compound, case, functional, remark, result
gaseous YCp3(NMe3), -, PBE0-D3(BJ), -, dipole moment μ 3.97 D; orbital energy of the HOMO -5.34 eV; theoretical HOMO-LUMO energy gap 4.92 eV; ZPVE 986.8 kJ/mol; S⦵(298 K) 597 J/(mol K); strongest IR band position (harmonic) 795 1/cm
gas-phase dissociation Nb(NEt2)2 → Nb(NEt2) + NEt2, -, PBE0-D3(BJ)//ωB97X-D3(BJ), not checked against measurements, bond cleavage energy at 0 K 3.55 eV
low-cristobalite SiO2(101) carrying 4.9 single silanol (≡Si–OH) sites per nm², "etch step (*O)Si(CH3)3 + HF(g) + NH3(g) → *OH + NH3(g) + SiF(CH3)3(g) (HF breaking the last Si-O back bond, with NH3 as the proton's relay), cell area 1.63 nm²", r2SCAN+rVV10, other bonds change too, "highest occupied eigenvalue of the reacted slab, referenced to the vacuum level, with no gas-phase products present -7.95 eV; vacuum-aligned lowest unoccupied level of the product slab, free of gaseous products -1.40 eV; post-reaction outward dipole of the simulation cell minus that of the pre-reaction surface (any gas-phase product excluded) -0.01 e Å"
gas-phase ion-pair formation e⁻ + Mo(EtCp)(CO)2 → Mo(CO)2⁺ + EtCp⁻ + e⁻, -, ωB97M-V//ωB97X-D3(BJ), not checked against measurements; far from the other functionals, thermochemical threshold at 0 K 9.45 eV
"aqueous conversion of [Co(C3H3O4)(H2O)5]⁺ (octahedral, quartet, ligand bound by 1 carboxyl O, protonated at carboxyl O) to [Co(C3H3O4)(H2O)4]⁺ (octahedral, quartet, ligand bound by 2 carboxyl O, protonated at carboxyl O)", "balanced by liquid water; ligand, in any protonation state: malonate", r2SCAN-D4/SMD//B3LYP-D4 with no outer waters, not checked against measurements, standard free energy change ΔG° at 25 °C 7.7 kJ/mol
Cu(100) + 15.8 H/nm² (adsorbed on the bare surface), 1.01 nm² supercell, r2SCAN+rVV10, "a rebuilt layer, which a real surface needn't reach; from a provisional projection", "back-bond strength as mean ICOHP before modification, Cu–Cu bonds that stay intact at surface Cu bonding to 3 added H -0.93 eV; post-modification mean ICOHP of surviving Cu-Cu back bonds at surface Cu bonded to 3 added H -0.63 eV"
cyclo[C(CHCH)CH(O)CHCHCHCH]* + O* → cyclo[C(CHC)CH(O)CHCHCHCH]* + OH* on Ru(10-15), -, optB88-vdW//rev-vdW-DF2, not checked against measurements, reaction energy with each species adsorbed separately -0.44 eV
a-InGaZnO4 at a low density of 5.53 g/cm³, "O atom (bonded to 1 In and 2 Ga; 3.11 Å from the defect) at an O vacancy holding one H (charge -1; as H on metal; the missing O was bonded to 1 In and 2 Ga; nearest metals Ga at 1.6 Å, In at 2.3 Å, Ga at 2.6 Å, Zn at 3.5 Å and Ga at 3.5 Å)", r²SCAN, "such values missed their lab check; a learned potential made the glass; metals trap two of the electrons, and in HSE06 such forms are almost never as stable as charge +1; includes a lasting rearrangement of the glass", C_Q(¹⁷O) 3.18 MHz; quadrupolar asymmetry parameter ηQ 0.59
gas-phase dissociative ionization e⁻ + GeEtCl2 → GeCl2 + C2H5⁺ + 2 e⁻, -, PBE0-D3(BJ)//ωB97X-D3(BJ), not checked against measurements, thermochemical threshold at 0 K 9.36 eV
AlN, "N-B pair (N_i–B_Al), charge-state-specific ground-state geometry", r²SCAN, not checked against measurements, "lowest principal value of the force dipole tensor at defect charge q = 0 (positive when it dilates the crystal) -6.5 eV; P2 (q = 0), elastic dipole tensor eigenvalue with P1 ≤ P2 ≤ P3 (positive for expansion) -5.2 eV; elastic dipole tensor, max. principal value (q = 0, > 0 for expansion) 13.3 eV"
gaseous CoOF2, name: difluorooxocobalt, ωB97M-V//ωB97X-D3(BJ), not checked against measurements; spin-contaminated, anion vertical electron detachment energy (VEDE) 4.75 eV
"Cl adatom layer on the Si/Ti-terminated TiSi2(131) slab (Strukturbericht C54, bulk lattice parameters a < b < c)", supercell area of 1.11 nm², harmonic free energies on rev-vdW-DF2, "not checked against measurements; rough, and ignores reactions; a lower bound, as no denser layer was counted", equilibrium coverage at 200 °C and 10 Pa Cl2 10.9 per nm²; equilibrium coverage at 300 °C and 10 Pa Cl2 10.0 per nm²; equilibrium coverage at 400 °C and 10 Pa Cl2 10.0 per nm²
BH2F adsorbed on Mo(321), -, RPBE//rev-vdW-DF2, the same calculation in rev-vdW-DF2 missed its lab check, "binding energy to the surface (negative if bound) -1.39 eV; ΔEf (vs. BH3(g), HF(g), H2(g)) -2.70 eV"
two-atom system of uncharged Ga and Te in free space, "lowest-lying state found, unrestricted orbitals", scalar-relativistic r2SCAN, -, difference between the numbers of majority- and minority-spin electrons at 1.4 Å 1; difference between the numbers of majority- and minority-spin electrons at 1.5 Å 1; difference between the numbers of majority- and minority-spin electrons at 1.6 Å 1; difference between the numbers of majority- and minority-spin electrons at 1.8 Å 1; difference between the numbers of majority- and minority-spin electrons at 2 Å 1; difference between the numbers of majority- and minority-spin electrons at 2.2 Å 1
"HfO2 in the antipolar Pbca structure, dual-substituted on the cation sublattice with 12.5% Ga and 12.5% Ta", "stress-free, Hf24Ga4Ta4O64 SQS supercell, one configuration", r²SCAN, not checked against measurements, shortest edge length of the pseudo-cubic unit cell 4.960 Å; intermediate pseudo-cubic cell parameter 5.026 Å; longest pseudocubic lattice parameter 5.178 Å
HF on hydroxylated β-Ga2O3(010) (5.8 terminal and 5.8 bridging OH per nm²), "coverage 0.73 per nm², reacted: split into F (on Ga) and OH2 (with OH from the surface, unbound), 1 F-H bond opened", rev-vdW-DF2//r2SCAN+rVV10, not checked against measurements; other products may be lower, E_ads for reactive adsorption from the gas phase (negative if exothermic) -1.03 eV